GGA-PBEsol predicts that a (100)-oriented surface of LaIr2GaGe (P4/nmm) (film thickness 6.3 Å) has a work function Φ of 4.00 eV.
r²SCAN predicts that an isolated sheet of MnSnSe4 (C2/m) (layer number N = 1) (remark: doubtful) has a work function Φ of 5.88 eV.